DFT results

[PBEsol on HSE06 geometries] c-In2O3, point defect Mo_{In}, charge +1, spin 1, on the In site with 6 O at a mean 2.19 Å, about C2 symmetry, nucleus: Mo with 6 O at 2.01 to 2.16 Å, part of the defect and with the most spin: net spin on the atom (in its Voronoi cell) = 1.320 electrons
[HSE] Si-I, Sn_{Si}–Pt_{Si} complex, charge +1, spin 1/2, about Cs symmetry, nucleus: Pt with 3 Si at 2.34 to 2.35 Å and 1 Sn at 2.59 Å, part of the defect, 2.35 Å from the atom with the most spin: net spin on the atom (in its Voronoi cell) = 0.185 electrons, net s spin on the atom (in its PAW sphere) = -0.001 electrons, net p spin on the atom (in its PAW sphere) = 0.028 electrons, net d spin on the atom (in its PAW sphere) = 0.037 electrons
[r2SCAN on HSE06 geometries] HfZrO4 (Pc), F_{O}–Al_{Hf} complex, polar orthorhombic phase, Hf and Zr in alternate (001) planes, charge +1, spin 1/2, on the O site with 2 Hf and 1 Zr at a mean 2.11 Å, about C1 symmetry, nucleus: Hf with 7 O at 2.01 to 2.46 Å, 2.46 Å from the atom with the most spin (remark: a lower, rearranged state exists): net spin on the atom (in its Voronoi cell) = -0.008 electrons
[r2SCAN on HSE06 geometries] 4H-SiC (P63mc), Be on Si's site, 4H polytype, charge 0, spin 1, on the hexagonal site of Si, about Cs symmetry, nucleus: C with 4 Si at 1.89 to 1.91 Å, 3.01 Å from the atom with the most spin, mean of 2 alike: net spin on the atom (in its Voronoi cell) = 0.063 electrons
[HSE] monoclinic HfO2, vanadium atom occupying a hafnium lattice site, charge +2, spin 1/2, about C1 symmetry, nucleus: Hf with 7 O at 2.01 to 2.29 Å, 2.14 Å from the atom with the most spin (remark: a lower, rearranged state exists): net spin on the atom (in its Voronoi cell) = -0.011 electrons, net p spin on the atom (in its PAW sphere) = -0.001 electrons, net d spin on the atom (in its PAW sphere) = -0.011 electrons
[HSE] diamond-cubic Ge (Fd-3m), N on Ge's site next to a vacancy of Ge, at the measured lattice, charge 0, spin 1/2, about Cs symmetry, nucleus: Ge with 4 Ge at 2.44 to 2.47 Å, 4.17 Å from the atom with the most spin, mean of 2 alike (remark: probably depends on the cell's size; sensitive to the k-mesh): net spin on the atom (in its Voronoi cell) = 0.038 electrons, net s spin on the atom (in its PAW sphere) = 0.003 electrons, net p spin on the atom (in its PAW sphere) = 0.021 electrons, net d spin on the atom (in its PAW sphere) = 0.001 electrons
[r2SCAN on HSE06 geometries] zinc-blende InP (F-43m), N on P's site next to a vacancy of In, charge -2, spin 1/2, about Cs symmetry, nucleus: P with 4 In at 2.56 to 2.58 Å, 4.06 Å from the atom with the most spin, mean of 2 alike: net spin on the atom (in its Voronoi cell) = 0.043 electrons
[r2SCAN on HSE06 geometries] hexagonal La2O3 (P-3m1), point defect Co_{La}, charge -1, spin 3/2, about C3v symmetry, nucleus: La with 7 O at 2.37 to 2.84 Å, 3.92 Å from the atom with the most spin, mean of 6 alike: net spin on the atom (in its Voronoi cell) = 0.004 electrons